amorphous InGaZnO4 generated with a cooling rate of 270 K/ps, O atom (bonded to 2 In and 1 Zn at 2.05 to 2.14 Å), defect-free, quenched sample 4 by r2SCAN (remark: such values missed their lab check; a learned potential made the glass) → quadrupole coupling C_Q of ¹⁷O 4.67 MHz, field-gradient asymmetry η 0.61